## HgPbO3 (R32), +2% biaxial strain in the (0001) plane, other dimensions held
LAK results
remark: doubtful
DOS within ~0.2 eV of EF: 0.086 states/eV per atom

## Ru3Ir5 (Amm2, No. 38)
LAK results
remark: doubtful: the k-mesh, or the interpolation on it, may be too coarse
DOS within ~0.2 eV of EF: 0.931 states/eV per atom